Formula	Space group	System	Theory	Remark	Result
hydrolysis of the Si–O bond in the SiO₂ cluster model Si(OSiH₃)₂(OH)-OH by H2O in aqueous solution	-	associative pathway in pure water, 3 extra explicit H2O	r2SCAN-D4/SMD//B3LYP-D4	this method missed its lab check	Gibbs free energy barrier at 25 °C (largest rise from the reactants or any preceding minimum) 77.5 kJ mol⁻¹; per-bond log10 TST rate (rate in s⁻¹) in water alone at T = 25 °C -0.8
Ir(Me-amd)(CO)₂ + HI → IrI(CO)₂ + HMe-amd (gas phase)	-	HMe-amd: N,N'-dimethylacetamidine, Me-amd: N,N'-dimethylacetamidinate	ωB97X-D3(BJ)	-	d(Ir-N) for the reacting bond of reactant 1 2.08 Å; Mayer bond order of the reacting Ir-N bond in the first reactant 1.02; Hirshfeld stockholder charge of the first reactant's iridium atom 0.06 e; reacting H-I bond distance in reactant 2 1.61 Å; MBO(H–I) for the reacting bond in the second reactant 0.99
an extra Mo atom in amorphous TaC	-	relaxed from the largest voids, mean over sites	PBEsol on r2SCAN geometries	the same calculation in r2SCAN missed its lab check; a learned potential made the glass; a lower path may be missing; an estimate, as the glass settled further at some sites; the glass settled further at some sites; single hops understate the barrier to diffusion	E_sol at the saddle point of the easiest hop, referenced to bulk Mo 1.21 eV
m-ZrO₂	-	Sc_Zr–Sc_Zr pair, charge -1, spin 1/2, about C1 symmetry, nucleus: Sc with 7 O at 2.06 to 2.27 Å, part of the defect, 2.15 Å from the atom with the most spin	DD-PBE0 on HSE06 geometries	transition-metal guests' couplings missed their lab check; this charge is never the stable one	isotropic ⁴⁵Sc hyperfine coupling constant A_iso -13.4 MHz; anisotropic hyperfine constant b of ⁴⁵Sc (A∥ = a + 2b) 0.37 MHz
anatase TiO₂:Al,V (1 Al and 1 V at Ti sites, 16-formula-unit cell)	-	zero-stress geometry in Pm, lowest-energy atomic arrangement found, directions of the perfect anatase cell, taking a ≤ b	PBEsol on r2SCAN+rVV10 geometries	not checked against measurements	site-averaged aa component of the V Born effective charge tensor 6.04 e; mean vanadium dynamical effective charge along the b axis 6.70 e; mean cc component of the Born effective charge tensor of V 6.56 e; site-averaged aa component of the O Born effective charge tensor -3.17 e; mean oxygen dynamical effective charge along the b axis -3.12 e; mean cc component of the Born effective charge tensor of O -2.79 e
NbAl₃	I4/mmm, No. 139	Ga_Al, energetically preferred site among the inequivalent ones	optB86b-vdW on r2SCAN geometries	not checked against measurements	heat of solution of gallium (references: bulk Ga and bulk Al) 0.07 eV
fourth first-order saddle point for hydrolytic rupture of the Si-N bond of the Si(OH)₃-NHSi(NH₂)₃ cluster (a model of silicon nitride), assisted by H₃PO₄, in aqueous solution	-	3 further explicit waters, etchant at 1 mol/L, associative path; at this point: Si-N breaks and H transfer	B3LYP-D4/C-PCM	-	internuclear distance of the scissile Si–N bond to the leaving group 2.361 Å; abs(ν_imag) 156 1/cm
4-layer stack of WSi2N4 in AbBcBbA CaAbAaC AbBcBbA BcCaCcB stacking	-	registry given bottom first, anions in caps	optB86b-vdW	not checked against measurements	out-of-plane distance between the interfacial atomic planes of layers 1 and 2 from the bottom 2.988 Å; out-of-plane distance between the interfacial atomic planes of layers 2 and 3 from the bottom 2.989 Å; out-of-plane distance between the interfacial atomic planes of layers 3 and 4 from the bottom 2.988 Å
SiH₂Cl₂* → SiH₂Cl* + Cl* on the Ni-terminated (100) surface of δ-Ni₂Si (b < a < c setting) with 2.9 PF₃/nm² preadsorbed	-	supercell area of 1.05 nm²	r2SCAN+rVV10//rev-vdW-DF2	the same calculation in rev-vdW-DF2 missed its lab check on clean surfaces' barriers; the layer rearranges into a higher form than its reference, and a lower one may exist; it may split as it lands; the barrier may be too low, as DFT didn't follow the whole path	forward activation barrier from the adsorbed reactant 0.58 eV
amorphous In-Ga-Zn oxide (In:Ga:Zn = 3:1:1)	-	O atom (neighbours Zn at 2.05 Å (which has 4 O), Zn at 2.08 Å (4 O), In at 2.10 Å (5 O), In at 2.16 Å (4 O); 2.46 Å from the defect) at an O vacancy (charge +2; the missing O was bonded to 3 In and 1 Zn; nearest metals In at 2.5 Å, In at 2.6 Å, Zn at 2.7 Å, In at 2.9 Å and In at 3.4 Å)	HSE06 on r2SCAN geometries	such values missed their lab check; a learned potential made the glass	¹⁷O NMR quadrupolar coupling parameter C_Q 2.82 MHz; quadrupolar asymmetry parameter ηQ 0.58
single Ca atom on freestanding 1T-SnS₂ monolayer with one S vacancy in the top S layer	-	as adsorbed, incident from above	r2SCAN+rVV10	-	Bader effective charge of Ca, positive for electron loss 1.49 e; m_Hirshfeld(Ca) 0.00 Bohr magnetons; total magnetic moment 0.0 Bohr magnetons; nearest-neighbour Ca–S distance 2.67 Å; nearest-neighbour Ca–Sn distance 2.96 Å
Si(110), with one H on each top Si atom	-	etch step (*Si)(*SiH)2Si• + FNO(g) → (*Si)(*SiH)2SiF + NO(g) (the dangling bond taking F from FNO), 1.25 nm² cell	r2SCAN+rVV10	its k-points omit Γ, so the gap may be too wide	HOMO level of the slab before the etch step (E_vac = 0) -5.07 eV; lowest unoccupied level of the slab relative to the vacuum level before reaction -3.87 eV